Calculated properties

[r2SCAN+rVV10] Na(110) on N-ended TaN(10−12) (tungsten carbide structure): interfacial cleavage energy = 1.55 J/m^2, min(W_sep, 2γ_metal) = 0.526 J/m^2, θc = 0 °, interfacial distance = 1.24 Å
[r2SCAN+rVV10] monoclinic La₂SiO₅(010) deposited on TiO₂(100) [P4₂/mnm]: work of separation (WoS) = 0.939 J/m^2, shortest interatomic distance across the interface = 1.80 Å, interface dipole barrier = -1.23 eV